solid Cu2(C10H21N2)2 (C10H21N2 has SMILES CCC(C)N=C(C)[N-]C(C)CC), molecular crystal, space group C2/c, 2 formula units per primitive cell, an ordered model of a disordered crystal by r2SCAN+rVV10//rev-vdW-DF2 (remark: the same calculation in rev-vdW-DF2 missed its lab check on differences between like compounds; melting and decomposition are ignored; the crystal's structure is less sure, from a coarse mesh; a very soft mode may overstate the entropy and pressure) → log10 of the vapor pressure in Pa (125 °C) -0.7
dissociation of adsorbed MoOCl3 into MoOCl2* and Cl* on Si-terminated Mo5Si3(110) by harmonic transition-state theory on rev-vdW-DF2 (remark: this method missed its lab check on barriers; the barrier may be too low, as DFT didn't follow the whole path) → log10 of the backward rate constant in s⁻¹ (300 °C, per site at unit coverages) 5.0, log10 of the reaction probability per collision from the gas (300 °C) 0.0
C-type scandium oxide, Zr-on-Sc substitution next to a N-on-O substitution, in its lowest form at each charge by r²SCAN (remark: the supercell may bias an open shell's anisotropy; not checked against measurements) → slope of the formation energy with tensile biaxial strain in the (001) plane (charge +1, Fermi level at the valence band top, minimum over orientations) -70 meV/%, slope of the formation energy with tensile biaxial strain in the (001) plane (charge +1, Fermi level at the valence band top, maximum over orientations) -34 meV/%, slope of the formation energy with tensile strain under uniaxial stress along [110] (charge +1, Fermi level at the valence band top, minimum over orientations) -35 meV/%, slope of the formation energy with tensile strain under uniaxial stress along [110] (charge +1, Fermi level at the valence band top, maximum over orientations) -11 meV/%
uncovered (111) face of palladium, surface Pd atom (bonded to 9 Pd, and to N of the adsorbate; 0.3 Å above the adsorbate-free surface's top heavy atom; one of 3 alike) beside intact adsorbed HfCp(NMe2)3, coverage 0.95 per nm² by PBEsol ΔSCF on r2SCAN+rVV10 geometries (remark: its lab check passed, but had no case like this) → core-level Pd 3d5/2 binding energy (from the Fermi level, calibrated to one measured line) 335.39 eV, core-level Pd 3d5/2 binding-energy shift (relative to the substrate's own line) 0.31 eV
tantalum nitride (#189), B interstitial migration, at rest B takes a site of N and pushes that atom out, at the highest saddle for diffusion in three dimensions, B next to 1 N, host N displaced off the lattice sites by r²SCAN → shortest B-N distance 1.33 Å, distance of B from the nearest ideal N site (a vacated one) 0.77 Å
CH4 on Al-terminated D0₂₃-ZrAl3(110) by detailed balance with unit sticking on rev-vdW-DF2 (remark: this method missed its lab check on binding energies) → log10 of the desorption rate constant in s⁻¹ (200 °C) 11.3, log10 of the desorption rate constant in s⁻¹ (300 °C) 11.4, log10 of the desorption rate constant in s⁻¹ (400 °C) 11.4
3C-SiC (F-43m), Al on Si's site next to C on Si's site, 3C polytype, charge 0, spin 1/2, about Cs symmetry, nucleus: Si with 4 C at 1.88 to 1.93 Å, 3.31 Å from the atom with the most spin, mean of 2 alike by DD-PBE0 on HSE06 geometries (remark: the isotropic part lacks core polarization) → isotropic ²⁹Si hyperfine coupling a 4.66 MHz, axial ²⁹Si hyperfine coupling b (A∥ = a + 2b) -0.22 MHz
Al(iPr-amd)(CH3)/Ni2Al3(10-11) (Al-terminated), iPr-amd: N,N'-diisopropylacetamidinate by RPBE//rev-vdW-DF2 (remark: the same calculation in rev-vdW-DF2 missed its lab check) → formation energy (against Al(s), CH4(g), NH3(g) and H2(g)) 8.05 eV
gaseous Ni(C2H5)Cl by ωB97M-V//ωB97X-D3(BJ) → energy of the triplet relative to the singlet 4.6 kJ/mol
uncovered (111) face of rhodium, O atom (bonded to C; O-C 1.15 Å; one of 2 alike) of intact adsorbed dicobalt hexacarbonyl tert-butylacetylene, coverage 1.01 per nm² by r2SCAN on r2SCAN+rVV10 geometries (remark: partly dissociated, with a bond stretched by over 18%; at best metastable, as a reacted form is lower) → Bader charge of O (ground state) -1.12 e, range of the initial-state O 1s shifts over the like atoms (highest less lowest) 0.30 eV
amorphous In-Ga-Zn oxide (In:Ga:Zn = 1:3:2), O atom (bonded to 2 In, 1 Ga and 1 Zn; 3.53 Å from the defect) at an O vacancy (charge +2; the missing O was bonded to 2 In and 1 Ga; nearest metals In at 2.2 Å, Ga at 2.8 Å, In at 3.0 Å, Zn at 3.2 Å and Ga at 3.3 Å) by LAK on r2SCAN geometries (remark: such values missed their lab check; a learned potential made the glass) → quadrupole coupling C_Q of ¹⁷O -3.08 MHz
aqueous equilibrium [Hg(CH3N5)(OH)(H2O)2]⁺ + CH2N5⁻ ⇌ [Hg(CH2N5)2(H2O)3], ligand, in any protonation state: 5-aminotetrazolate by ωB97M-V/SMD//B3LYP-D4 with 12 explicit outer waters (remark: this method missed its lab check; the method's mean absolute error on like measurements is 2.5 log units) → log10 of the binding constant at 25 °C 9.8, standard Gibbs energy of reaction at 25 °C -56.1 kJ/mol
MoSe2(1L)/In2S3(1L) stack (polar In2S3, α-In2Se3 prototype), 2×2 on √3×√3 cells, rotated by 30°, the polar layer strained to fit, as the polar layer's dipole switches from away from MoSe2 to toward it by r2SCAN+rVV10 (remark: not checked against measurements; rough, as the gap is nearly or fully closed) → change in the electrostatic potential step (vacuum above minus below) 3.150 V
homogeneous gas-phase step Rh(Me-amd)(CO)2 + Br ⟶ Rh(CH3NC(CH2)NCH3)(CO)2 + HBr, with Me-amd = N,N'-dimethylacetamidinate, Me-amd: N,N'-dimethylacetamidinate by PW6B95-D3(BJ)//ωB97X-D3(BJ) (remark: the same calculation in ωB97M-V missed its lab check on transition metals' reaction enthalpies) → reaction enthalpy at 298 K 34.8 kJ/mol
amorphous Ru60Ta15N25, melt-quenched by GGA-PBEsol (remark: its elements have begun to separate, so it may depend on the cell's size; a learned potential made the glass) → shortest distance from Ta to the nearest Ta 2.94 Å, shortest distance from Ta to the nearest N 1.94 Å, shortest distance from Ta to the nearest Ru 2.51 Å, shortest distance from N to the nearest N 2.43 Å, shortest distance from N to the nearest Ru 1.90 Å, shortest distance from Ru to the nearest Ru 2.38 Å
surface reaction CH3C(CH)C(CH2)CH3_ads → CH3C(CH)C(CH)CH3_ads + H_ads on RuAl(110), Al/Ru termination by optB88-vdW//rev-vdW-DF2 (remark: the same calculation in rev-vdW-DF2 missed its lab check) → activation barrier from the adsorbed reactant 0.50 eV
amorphous In-Ga-Zn oxide (In:Ga:Zn = 10:1:1), O atom (neighbours Ga at 1.85 Å (which has 4 O), Zn at 2.07 Å (5 O), In at 2.12 Å (4 O); 3.01 Å from the defect) at an O vacancy (charge 0; the missing O was bonded to 3 In and 1 Ga; nearest metals Ga at 1.7 Å, In at 1.9 Å, In at 2.4 Å, In at 2.9 Å and In at 3.5 Å) by LAK on r2SCAN geometries (remark: such values missed their lab check; a learned potential made the glass) → quadrupole coupling C_Q of ¹⁷O -3.73 MHz, field-gradient asymmetry η 0.85
W monomer on Ta(110) with a quarter of the first-layer atoms replaced by Ag by r2SCAN+rVV10 (remark: the added element's arrangement is assumed) → distance to the nearest Ta atom (at its lowest site) 2.40 Å, height above the clean surface's outermost atom (at its lowest site) 1.43 Å, Bader charge (at its lowest site) -0.47 e, magnitude of its Hirshfeld spin moment (at its lowest site) 0.00 μB
gallium phosphide, Pd-on-Ga substitution, net spin 1 μB at charge -2 and 0 μB at charge -3 by DD-r2SCAN (remark: such values missed their lab check) → relaxation energy (charge -2, from the geometry of charge -3) 0.17 eV, Huang Rhys factor (charge -2, from the geometry of charge -3) 9.3, effective phonon energy (charge -2, along the -2/-3 configuration coordinate) 17 meV, relaxation energy (charge -3, from the geometry of charge -2) 0.16 eV, Huang Rhys factor (charge -3, from the geometry of charge -2) 8.8, effective phonon energy (charge -3, along the -2/-3 configuration coordinate) 17 meV
Si(110) with a single hydrogen atom chemisorbed on each first-layer silicon atom, etch step (*Si)(*SiH)2SiCl + HF(g) → (*Si)(*SiH)SiClF + *SiH2 (HF breaking the Si-Si chain bond), 1.25 nm² cell by transition-state theory on rev-vdW-DF2//r2SCAN+rVV10 (remark: r2SCAN+rVV10 missed its lab check on barriers) → log10 of the rate of crossing the barrier in s⁻¹ (from the gas at 1 Torr, per free site, 25 °C) -26.2, log10 of the rate of crossing the barrier in s⁻¹ (from the gas at 1 Torr, per free site, 250 °C) -13.7, log10 of the rate of crossing the barrier in s⁻¹ (from the gas at 1 Torr, per free site, 600 °C) -6.9, log10 of the rate constant of crossing the barrier in s⁻¹ (from the adsorbed state, 25 °C) -20.3, log10 of the rate constant of crossing the barrier in s⁻¹ (from the adsorbed state, 250 °C) -6.6
a-InGaZnO4 (cooling rate 3 K/ps), O atom (bonded to 2 In and 1 Ga; 3.28 Å from the defect) at an O vacancy with one H 2.9 Å away (charge -1; as H on metal; the missing O was bonded to 3 In; the metals nearest to the vacant site are In at 1.9 Å, In at 1.9 Å, In at 2.0 Å, Zn at 2.9 Å and Ga at 3.5 Å) by LAK on r2SCAN geometries (remark: such values missed their lab check; a learned potential made the glass; metals trap two of the electrons, and in HSE06 such forms are almost never as stable as charge +1; includes a lasting rearrangement of the glass) → quadrupole coupling C_Q of ¹⁷O 4.96 MHz
magnesium oxide, O vacancy defect next to a Ga-on-Mg substitution, charge +1, atom: Mg with 5 O at 2.02 to 2.08 Å, 2.2 Å from the defect by r2SCAN ΔSCF (remark: such values missed their lab check, which had only other elements; the frozen core may make Mg's shifts 10 to 20% too large) → core-level Mg 2p binding-energy shift (relative to the perfect crystal) 0.41 eV, initial-state part of the Mg 2p shift (relative to the perfect crystal) 0.63 eV, final-state (screening) part of the Mg 2p shift (relative to the perfect crystal) -0.22 eV
amorphous Ga2O3 (a-Ga2O3), O atom (bonded to 3 Ga at 1.83 to 1.90 Å), defect-free, quenched sample 6 by r2SCAN with semicore states (remark: such values missed their lab check; a learned potential made the glass) → quadrupole coupling C_Q of ¹⁷O 4.97 MHz
Hf(NMe2)4 adsorbed on graphite(0001), coverage 0.77 per nm², intact by rev-vdW-DF2//r2SCAN+rVV10 (remark: not checked against measurements) → adsorption energy (negative if bound) -0.70 eV